With LAK on r2SCAN geometries, we obtain for an In atom (bonded to 6 O; to 5 O without the defect; 3.26 Å from the defect) at interstitial H (charge -1; as a hydroxyl; nearest metals Zn at 2.4 Å, Ga at 2.5 Å, In at 2.6 Å, In at 2.7 Å and Zn at 3.0 Å) in a-InGaZnO4 obtained at a quenching rate of 3 K ps⁻¹ (remark: such values missed their lab check, which had only other elements; a learned potential made the glass; it may ionize in a larger cell; metals trap two of the electrons, and in HSE06 such forms are almost never as stable as charge +1; includes a lasting rearrangement of the glass; the sign means little, as η is near 1) a QCC C_Q for In-115 of 121 MHz.